formula, case, functional, remark, result
non-crystalline In-Zn oxide of metal composition In:Zn = 2:1, "O atom (bonded to 2 In and 1 Zn; 2.90 Å from the defect) at interstitial H (charge -1; as a hydroxyl; nearest metals In at 2.4 Å, In at 2.5 Å, Zn at 2.6 Å, In at 2.7 Å and In at 2.8 Å)", r2SCAN meta-GGA, "not checked against measurements; a learned potential made the glass; it may ionize in a larger cell; metals trap two of the electrons, and in HSE06 such forms are almost never as stable as charge +1; includes a lasting rearrangement of the glass; without the cell's charged background, about 0.2 eV higher per unit of positive charge; with the core hole its sign may differ", O 1s XPS binding energy shift (initial-state approximation) referenced to the mean of all O sites in the defect-free film -0.40 eV; initial-state ΔBE(O 1s) vs. the same atom without the defect -0.23 eV
baddeleyite-type HfO2, "tungsten-sulfur pair (W_Hf–S_O), charge +1, spin 1/2, on the O site with 4 Hf at a mean 2.20 Å, about C1 symmetry, nucleus: Hf with 7 O at 2.05 to 2.24 Å, 3.42 Å from the atom with the most spin", PBEsol on HSE06 geometries, -, N↑ − N↓ in the atom's Voronoi cell 0.008 electrons